At the MACE-MPA-0 (machine-learned potential) level, NbW3CrN5 (P3m1) shows an atomic volume of 9.8 Å3/atom.

At the PET-OMAD-S (machine-learned potential) level, In3Ga2Sb3As2 (Imm2) (remark: without LO-TO splitting) shows a maximum zone-center phonon frequency (no LO-TO splitting) of 222 cm-1.